First-principles data

| Formula | Space group | Functional | Result |
|---|---|---|---|
| Pb2CuPuS5 | Cmc21 | r2SCAN | mean atomic volume 23.5 Å3/atom |
| TiFeIn5 | P4/mmm | r2SCAN | formation energy from the elements 0.01 eV atom⁻¹ |